An In atom (neighbours O at 2.06, 2.11, 2.17, 2.18, 2.36 and 2.39 Å; nearest metal Ga at 3.16 Å; 2.43 Å from the defect) at interstitial H (charge +1; as a hydroxyl; nearest metals In at 2.4 Å, In at 2.4 Å, In at 3.0 Å, Ga at 3.1 Å and Ga at 3.1 Å) in amorphous In-Ga oxide (In:Ga = 2:1) was studied in r²SCAN ΔSCF (remark: not checked against measurements; a learned potential made the glass; without the cell's charged background, about 0.2 eV higher per unit of positive charge), where its core-level In 3d binding-energy shift (relative to its element's mean in the defect-free film) equals -0.22 eV.